With r2SCAN meta-GGA, we obtain for a (110)-oriented slab of lanthanum monoantimonide (about 15 Å thick, with yttrium in place of the outermost lanthanum) (remark: doubtful) a work function of 3.80 eV. With TM, we obtain for the intermetallic AuIn₂SnBi (112̄0) surface (P3m1, trigonal) (9.0 Å slab) a work function of 4.05 eV. Calculations on the intermetallic Y₄Pd₂Ag (101̄1) surface (R3̄m, rhombohedral) (12.6 Å slab) with BEEF-vdW yield a work function of 3.15 eV. Calculations on a (110)-oriented slab of intermetallic HfFeRhAl (about 9 Å thick, with gallium in place of the outermost aluminum) with GGA-PBEsol yield a work function of 4.39 eV. With r2SCAN+D3(BJ)-ATM, we obtain for the (110) surface of Mg2Zr2Ti (I4/mmm) (8.5 Å film) a work function of 3.60 eV. With rev-vdW-DF2, we obtain for the intermetallic NbRu₃ (0001) surface (P6₃/mmc, hexagonal) (4.3 Å slab) a work function of 4.99 eV. Calculations on the (100) surface plane of rubidium potassium platinum oxide (RbK₂PtO₄) (I4̄m2, tetragonal) (6.3 Å slab) with r2SCAN meta-GGA yield a work function of 4.02 eV. With r2SCAN meta-GGA, we obtain for the intermetallic PdZnIn₄ (101) surface (P4/mmm, tetragonal) (3.7 Å slab) (remark: doubtful) a work function of 4.12 eV.